Compound  Space group  Method  Remark  Electron effective mass [m_e]
CaPbMo2O8  I-4  PBEsol+U  -  2.02
CdGa2Se3Te  P1  BEEF-vdW  -  0.13
Be2Cd2STe3  Pmm2  MS-PBEl  -  0.18
Cd4SSe2Te  R3m  r2SCAN meta-GGA  -  0.09
AgZnCl3  Cmc2_1  rVV10  -  0.33
Pb2Sn2SeTe3  R3m  r2SCAN meta-GGA  -  0.19
Zr2PtS6  P-3m1  LAK  -  0.67
Mo3S5Se  P3m1  rVV10  -  0.69
AgAlGeSe4  I-4  WC  -  0.15
NaAcTe2  P6_3/mmc  MVS  -  0.49
ordered Sr0.25Ca0.75Se2  P2  AM05  doubtful: the gap is so narrow that the bands may be inverted  0.11
Cd5S2SeTe2  I-4m2  HSE06 hybrid DFT  -  0.12
InSnO3  P-31m  r²SCAN+D3(BJ)  -  0.23
SrAl2HfO6  R3  r2SCAN meta-GGA  -  1.22
Mg2Bi2O7  C2/m  GGA-PBEsol  -  0.19
Cd5S2Se2Te  R3m  HISS  -  0.15
Cs2SiCl6  Fm-3m  MVS  -  0.76
Rb3PTe4  I-43m  GGA-PBEsol  -  0.54
Fr2BaPbF6  R3  GGA-PBEsol  -  0.80
CaGa2S2Se2  Cccm  HSE12  -  0.43
K2SrCd2S4  C2/m  r2SCAN meta-GGA  -  0.31
LaLuInF7  Amm2  r2SCAN meta-GGA  -  1.08
Sn2Te5  C2/m  r2SCAN meta-GGA  -  0.19
ordered Rb2S0.5Se0.5  R-3m  r²SCAN+rVV10  -  0.34